Calculated properties

| Formula | Symmetry | Functional | Result |
|---|---|---|---|
| RhBiAs | P2$_{1}$/c | DFT (r2SCAN) | density 10.20 g/cm³; energy above competing phases -19 meV/atom; cohesive energy 3.94 eV/atom; states at Fermi level 0.06 per eV per atom |
| Y2CuO4 | I4/mmm | DFT (r2SCAN) | density 5.90 g/cm³; energy above competing phases 29 meV/atom; cohesive energy 6.31 eV/atom |
| BaTeS$_{3}$ | Pnma | DFT (r2SCAN) | density 4.12 g/cm³; energy above competing phases -44 meV/atom; cohesive energy 3.70 eV/atom |
| ε-Ag2V4O11 | C2/m | DFT (PBE) | density 4.63 g/cm³; energy above competing phases 26 meV/atom; cohesive energy 5.51 eV/atom |